amorphous InGaZnO4 with a low mass density of 5.53 g cm⁻³, Ga atom (bonded to 4 O; 3.66 Å from the defect) (the higher in coupling of 2 such) at an O vacancy holding one H (charge +1; as H on metal; the missing O was bonded to 3 Ga and 1 Zn; nearest metals Ga at 2.1 Å, Zn at 2.2 Å, Ga at 2.4 Å, Ga at 2.5 Å and Ga at 3.1 Å); LAK on r²SCAN geometries (remark: such values missed their lab check; a learned potential made the glass; the structure isn't a minimum in HSE06); quadrupole coupling C_Q of ⁷¹Ga: -17.0 MHz
In-Ga-Zn oxide (amorphous, 1:3:2 metal atomic ratio), Ga atom (bonded to 4 O; 2.94 Å from the defect) at interstitial H (charge -1; as H on metal; nearest metals Zn at 1.6 Å, Ga at 1.8 Å, Zn at 2.8 Å, Zn at 2.9 Å and Ga at 2.9 Å); LAK on r²SCAN geometries (remark: such values missed their lab check; a learned potential made the glass; usually not the lowest form at this charge); quadrupole coupling C_Q of ⁷¹Ga: 15.0 MHz
In-Ga-Zn oxide (amorphous, 2:1:1 metal atomic ratio), Ga atom (bonded to 4 O; 3.99 Å from the defect) at an O vacancy holding one H (charge +1; as H on metal; the missing O was bonded to 2 In and 1 Ga; nearest metals In at 2.1 Å, In at 2.1 Å, Ga at 2.8 Å, Zn at 3.7 Å and Ga at 3.9 Å); HSE06 on r²SCAN geometries (remark: such values missed their lab check; a learned potential made the glass; includes a lasting rearrangement of the glass); quadrupole coupling C_Q of ⁷¹Ga: 24.5 MHz
Ga2O3 in the amorphous phase, Ga atom (bonded to 4 O and 1 H; to 5 O without the defect; 2.17 Å from the defect) at interstitial H (charge -1; as H on metal; nearest metals Ga at 1.6 Å, Ga at 2.2 Å, Ga at 2.5 Å, Ga at 2.6 Å and Ga at 3.2 Å); DFT-r2SCAN (remark: such values missed their lab check; a learned potential made the glass; usually not the lowest form at this charge; includes a lasting rearrangement of the glass); quadrupole coupling C_Q of ⁷¹Ga: 19.4 MHz; field-gradient asymmetry η: 0.47
amorphous In-Ga-Zn oxide (In:Ga:Zn = 2:2:1), Ga atom (bonded to 5 O; 3.16 Å from the defect) at interstitial H (charge +1; as a hydroxyl; nearest metals Ga at 2.4 Å, Ga at 2.4 Å, In at 2.9 Å, In at 3.1 Å and Ga at 3.1 Å); LAK on r²SCAN geometries (remark: such values missed their lab check; a learned potential made the glass); quadrupole coupling C_Q of ⁷¹Ga: 8.9 MHz
In-Ga-Zn oxide (amorphous, 1:2:1 metal atomic ratio), Ga atom (bonded to 5 O at 1.85 to 2.09 Å) (the higher in coupling of 2 such), non-defective cell, melt-quench realization 2; r²SCAN with semicore states (remark: such values missed their lab check; a learned potential made the glass); quadrupole coupling C_Q of ⁷¹Ga: 13.8 MHz
In-Ga-O in the amorphous phase (In:Ga at. ratio 1:5), Ga atom (bonded to 5 O; 3.59 Å from the defect) at an O vacancy holding one H (charge +1; as H on metal; the missing O was bonded to 3 Ga; nearest metals Ga at 1.9 Å, Ga at 2.1 Å, Ga at 2.3 Å, In at 3.0 Å and Ga at 3.4 Å); HSE06 on r²SCAN geometries (remark: such values missed their lab check; a learned potential made the glass); quadrupole coupling C_Q of ⁷¹Ga: -17.3 MHz